Calculated properties

compound; theory; remark; thermochemical threshold Eth(0 K) [eV]
the gas-phase dissociative ionization e⁻ + IrH2Cl2 → IrHCl2⁺ + H + 2 e⁻; CCSD(T)//ωB97X-D3(BJ); not checked against measurements; 12.46
electron-induced dipolar dissociation of gaseous SiCl₃(SH) into Cl⁻ and SiCl₂(SH)⁺; PBE0-D3(BJ)//ωB97X-D3(BJ); not checked against measurements; 8.46